Computed values

Within r2SCAN, cubic FeIr3 [Pm-3m] is found to have an average linear thermal expansion coefficient at 300 K of 8.3 ppm/°C, a linear thermal expansivity α averaged over the range 300–1000 K of 8.7 ppm/°C, a full-QHA average linear expansion coefficient α at 300 K of 8.7 ppm/°C, an electronic component αe of the coefficient of thermal expansion of 0.1 ppm/°C, a Grüneisen parameter γ at 300 K of 2.53 and a thermal pressure coefficient γV at 300 K of 7.5 MPa/K. Within r2SCAN, orthorhombic MgHf2O5 [Cmcm] is found to have an average linear thermal expansion coefficient at 300 K of 5.4 ppm/°C, a linear thermal expansivity α averaged over the range 300–1000 K of 6.7 ppm/°C, a full-QHA average linear expansion coefficient α at 300 K of 5.6 ppm/°C, a Grüneisen parameter γ at 300 K of 1.07, a thermal pressure coefficient γV at 300 K of 2.5 MPa/K and a zero-point volume expansion of 0.64 % of volume.